Computed values

Experiment gives unstrained TiSi2 (C49, Cmcm) a band gap of 0 eV (metallic, no gap).
Q: What does r²SCAN give for TiSi2 (Cmcm) (on the lattice of ZrSi2)?
A: The calculated band gap is 0.00 eV.

Q: What does HSE06 give for triclinic KScTeSe (P1, no. 1)?
A: The calculated band gap is 1.89 eV.

Task: estimate the r2SCAN+rVV10 result for cubic Rb$_3$TeH (Pm$\bar{3}$m, no. 221).
Answer: calculated band gap 3.20 eV

Task: estimate the MGGAC result for rhombohedral RbFeF$_6$ (R$\bar{3}$m, no. 166) (on the lattice of RbRuF6).
Answer: calculated band gap 2.18 eV

Q: What does evGW0@PBEsol give for Sn2ClF5 (I4mm) (on the lattice of Pb2ClF5)?
A: The calculated band gap is 5.48 eV.

Q: What does HSEsol give for D022 VPt$_3$ (I4/mmm, no. 139) (+1.5% uniaxial strain along [110])?
A: The calculated band gap is 0.00 eV.

Task: estimate the HSEsol+SOC result for rhombohedral Zn$_7$S$_2$Se$_3$Te$_2$ (R3m, no. 160).
Answer: calculated band gap 0.91 eV

Q: What does LC-ωPBE give for trigonal YBiO$_2$S (P3m1, no. 156) (on the lattice of LaBiO2S)?
A: The calculated band gap is 7.77 eV.

Task: estimate the rSCAN result for tetragonal Y$_2$RuNi (P4/mmm, no. 123).
Answer: calculated band gap 0.00 eV

Task: estimate the M08-SO result for rhombohedral ScIn$_3$Te$_6$ (R3, no. 146).
Answer: calculated band gap 1.88 eV

Task: estimate the HSE06 result for orthorhombic MgCd$_2$SeTe$_2$ (Imm2, no. 44).
Answer: calculated band gap 1.82 eV

Task: estimate the PBEsol+SOC result for tetragonal Lu$_2$PtAg (P4/mmm, no. 123).
Answer: calculated band gap 0.00 eV

Q: What does RS-DDH give for chalcopyrite CuBSe$_2$?
A: The calculated band gap is 2.28 eV.

Q: What does HSE06 give for cubic MgLaScCd (F$\bar{4}$3m, no. 216) (+1% uniaxial strain along [100])?
A: The calculated band gap is 0.00 eV.

In the lab, AlP (zinc blende, F-43m) shows a band gap of 2.43 eV (298 K).
Task: estimate the evGW@r2SCAN result for tetragonal AlP (aluminum phosphide) (P4$_2$/mnm, no. 136).
Answer: calculated band gap 2.95 eV

Q: What does vdW-DF2 give for Zn2Co2N (P4/mmm)?
A: The calculated band gap is 0.00 eV.